Computed values

| Crystal | Space group | Functional | Result |
|---|---|---|---|
| InTa<sub>2</sub>Ti<sub>2</sub> | I4/mmm, No. 139 | r2SCAN | volume-normalized absorption cross section of a small nanosphere in water (400–700 nm) 16 μm²/μm³; volume-normalized absorption cross section of a small nanosphere in water (700–1350 nm) 4.1 μm²/μm³ |
| cubic Laves phase Co<sub>2</sub>Ti | - | r2SCAN | V<sub>zz</sub>(Ti) 0.00 ×10²¹ V/m²; V<sub>zz</sub>(Co) -5.50 ×10²¹ V/m²; EFG asymmetry (Co) 0.00; Co quadrupolar coupling constant C<sub>Q</sub> (absolute value) 55.8 MHz; highest ν<sub>NQR</sub>(Co) 12.0 MHz |